DFT results

formula  symmetry  functional  remark  enthalpy of mixing ΔH_mix from the P-3m1 end members Ba3SrNb2O9 and Ca3SrNb2O9 [meV atom⁻¹]
BaCa2SrNb2O9  P-3m1  DFT (r2SCAN)  doubtful: the cell and its end members may not have kept one structure  4.262